We ran r²SCAN on YMgZn2 (P6_3/mmc) and found that its imaginary part of the interband dielectric function at 3 eV is 15 and its imaginary part of the interband dielectric function at 5 eV is 4.9.
When Zn8Ga6Al (R-3) is calculated with r²SCAN, the spectral width of the hyperbolic regime is 0.00 eV and the average interband dielectric loss factor ε″ over the 800–2500 nm band is 109.
We ran r²SCAN shifted to the HSE06 gap on potassium lithium yttrium fluoride (P2_1/c) and found that its long-wavelength index of refraction is 1.45, its high-frequency relative permittivity is 2.11, its n(589 nm) is 1.46, its long-wavelength birefringence is 0.003, its birefringence value (Δn) at λ = 589 nm is 0.003 and its ν_d is 100.
When SrLa2Fe6Si6 (I4/mmm) is calculated with r²SCAN, the N(E_F) is 0.48 per eV per atom.
When C26H20N2 (C2) is calculated with r²SCAN+rVV10, the average C Bader charge is 0.06 e, the average H Bader charge is 0.05 e and the average N Bader charge is -1.29 e.
We ran r²SCAN on La3YNi2 (C2/m) and found that its μ_0M is 0.026 T and its spin polarisation P(E_F) is -3 %.
We ran r²SCAN+rVV10 on Ba4SnSb4 (P4_2/nmc) and found that its density-of-states mass of conduction electrons is 0.79 m_0, its conduction band effective density of states N_c at 300 K is 1.8e+19 cm^-3, its energy separation between the two lowest conduction bands is 0.41 eV, its effective mass (holes) is 0.64 m_0, its hole density-of-states effective mass is 1.3 m_0 and its N_V (300 K) is 3.7e+19 cm^-3.
We ran r²SCAN+rVV10 on LaGdO2I2 (P4mm) and found that its lanthanum electric field gradient (V_zz) is 8.10 ×10²¹ V/m², its La-site field-gradient asymmetry parameter is 0.00, its magnitude of e²qQ/h at the La site is 40.3 MHz, its highest La NQR frequency is 8.64 MHz, its gadolinium electric field gradient (V_zz) is 18.4 ×10²¹ V/m² and its Gd-site field-gradient asymmetry parameter is 0.00.